TaRuSe<sub>4</sub> (P2<sub>1</sub>/c) by PBEsol => mean density of states in a window of roughly ±0.4 eV centred on E<sub>F</sub> 0.593 states/eV per atom
In<sub>4</sub>PAs<sub>2</sub>Sb (Amm2) by PET-OMat-S (machine-learned potential) => atomic volume 30.5 Å3/atom
Li<sub>2</sub>BrCl (P4/mmm) by PBE => calculated band gap E<sub>g</sub> 5.63 eV
Sr<sub>3</sub>V<sub>4</sub>In (I4/mcm) by PBE => heat of formation 0.70 eV atom⁻¹